First-principles data

With PBEsol, we obtain for a (001)-oriented TiSi2O6 surface [C2/c] (5.0 Å film) a VBM depth below vacuum of 7.21 eV. Calculations on HfSnGe2O8 [P2/m] with LDA yield a harmonic mean of the directional hole effective masses of 1.485 m0. Calculations on a (11-20)-oriented CoAg surface [P-6m2] (6.7 Å film) with PBEsol yield a mean nearest-neighbor separation of 2.438 Å, a geometric slab thickness excluding atomic radii of 5.681 Å and a shortest interatomic contact of 2.196 Å. Calculations on the (010) surface of PdSn [Pnma] (3.9 Å film) with PBE (remark: doubtful: it includes the strain energy of another functional's geometry) yield an E_surf of 0.89 J/m². Calculations on the (001) surface of CdCl2 [Pnnm] (9.7 Å film) with LDA yield a VBM depth below vacuum of 7.55 eV. With PBEsol+U, we obtain for N substituting for C (next to 1 Al and 3 V) in AlVC2 [P63mc] (6.25% N) a computed energy of the lowest unoccupied state relative to the highest occupied state of 0.000 eV. With PW91, we obtain for the (10-10) surface of CrTaC2 [R-3m] (3.6 Å film) a computed energy gap of 0.00 eV. With r²SCAN, we obtain for a fluorine-for-oxygen substitution (FO) in HfO2 (hafnium(IV) oxide) [P4_2/nmc] (1 in 16) a lattice constant a of 3.577 Å, a unit cell dimension c of 5.145 Å, a ⟨dNN⟩ (dopant site, 2-fold coordination) of 2.123 Å and a ΔV/V (per-atom volumes) of 0.346 %. Calculations on a neutral selenium-site vacancy (VSe) (site 2 of 2) in γ-indium(II) selenide (under -0.5% of biaxial strain in the (0001) plane, 28-atom cell) with PBE+D3(BJ) yield a mean outward displacement of first-shell atoms from the defect site of -0.332 Å and a largest host-atom relaxation distance of 0.380 Å. Calculations on BaEuTi2O6 [I-42m] with MACE-MPA-0 (machine-learned potential) yield a volume of 12.7 A^3/atom. With HSE06@PBE, we obtain for the (100) surface of rutile GeO2 [P42/mnm] (17.7 Å film) a VBM depth below vacuum of 9.70 eV. Calculations on W3MoGe3Si5 [Cm] with PBE yield a formation energy per atom of -0.20 eV atom⁻¹. Calculations on the (010) surface of CoAs (cobalt monoarsenide) [Pnma] (3.4 Å film) with PET-MAD-S 1.6 (machine-learned potential) yield an E_surf of 0.75 J/m². With r²SCAN, we obtain for WVS4 [P-6m2] a density of states within about 0.4 eV of the Fermi energy of 0.159 states/eV per atom, a spin polarization near EF of -37.65 % and a maximum spin magnetic moment on a single atom of 0.843 Bohr magnetons. With PBEsol, we obtain for a (001) thin film of NiB (nickel monoboride) (about 9 Å thick, with P for the outermost B) a density of states within about 0.2 eV of the Fermi energy of 0.315 states/eV per atom. Calculations on a germanium-for-gallium substitution (GeGa) in a sheet of GaSe (gallium monoselenide) (1 in 18) with PBEsol+D3(BJ) yield a computed largest energy gap near the Fermi level of 1.240 eV and a computed energy of the lowest unoccupied state relative to the highest occupied state of 0.000 eV.